DFT results

| Compound | Space group | Method | Remark | ω<sub>max</sub>(Γ) [cm^-1] |
|---|---|---|---|---|
| cubic Ga2 S4 Zn1 | Fd-3m | r2SCAN | without LO-TO splitting | 397 |
| monoclinic B2 O3 | Cc | r²SCAN+rVV10 | without LO-TO splitting | 1560 |